{"formula": "RhTi2", "sg": "I4/mmm, tetragonal", "xc": "RPBE + Boltzmann transport with electron-phonon scattering", "remark": "the same calculation in r2SCAN missed its lab check on Hall coefficients for a constant mean free path", "ordinary weak-field Hall coefficient at 295 K (negative if electron-like) (field along a) [×10⁻¹⁰ m³/C]": -0.218, "ordinary weak-field Hall coefficient at 295 K (negative if electron-like) (field along c) [×10⁻¹⁰ m³/C]": 5.04, "ordinary weak-field Hall coefficient at 295 K (negative if electron-like) (averaged over directions) [×10⁻¹⁰ m³/C]": 1.53, "phonon-limited Hall mobility at 295 K (from the means over directions) [cm²/(V s)]": 14}
{"formula": "Ir2BaP2", "sg": "I4/mmm, tetragonal", "case": "at the r2SCAN equilibrium geometry", "xc": "PBEsol + Boltzmann transport with a constant mean free path", "remark": "the same calculation in r2SCAN missed its lab check; a component's sign depends on the scattering that is assumed", "ordinary weak-field Hall coefficient at 295 K (negative if electron-like) (field along a) [×10⁻¹⁰ m³/C]": -1.05, "ordinary weak-field Hall coefficient at 295 K (negative if electron-like) (field along c) [×10⁻¹⁰ m³/C]": 0.608, "ordinary weak-field Hall coefficient at 295 K (negative if electron-like) (averaged over directions) [×10⁻¹⁰ m³/C]": -0.497}